Computed values

Ti3In (I4/mmm); GGA-PBEsol; resistivity–mean free path product in the basal plane 11.10 10⁻¹⁶ Ω m²; c-axis resistivity–mean free path product 38.80 10⁻¹⁶ Ω m²; total-energy difference E − E_Pm-3m -2.68 meV atom⁻¹
In3Al3Sb2As4 (P3m1); r²SCAN+D4; volume per atom 27.5 A^3/atom